| Formula | Case | Method | Remark | Length of the new Hf-F bond in the product [Å] | Length of the new O-H bond in the product [Å] |
|---|---|---|---|---|---|
| F-covered amorphous HfO2 (6.7 F atoms/nm²) | etch step *HfF5 + *O + HF(g) + H2O(g) → *HfF5-F + *O-H + H2O(g) (HF splitting its H-F bond over HfF5 and O, with H2O as the proton's relay), at a site where one Hf atom starts bonded to F at 1.89, F at 2.06, F at 2.09, F at 2.15, F at 2.16, O at 1.96 Å, 1.19 nm² cell | r²SCAN+rVV10 | one patch of a glass that a learned potential made; one site of one small amorphous model; the surface is metastable, as it has a lower form | 1.93 | 0.97 |